DFT results

Calculations on rhombohedral CoMgF$_6$ in R$\bar{3}$, #148 (start: HSE06) with G0W0 from HSE06 yield a bandgap from single-shot GW on top of HSE06 of 4.87 eV, a smallest direct QP gap between same-spin bands from one-shot GW on HSE06 of 4.88 eV, a CBM spin splitting ΔE$_{CBM}$ (G₀W₀/HSE06) of 0.00 eV and a splitting between majority- and minority-spin valence band edges in HSE06-based G0W0 of 0.00 eV.
Calculations on MnTi3Se6 in R-3 (start: HSE06) with G0W0 from HSE06 yield a bandgap from single-shot GW on top of HSE06 of 0.00 eV.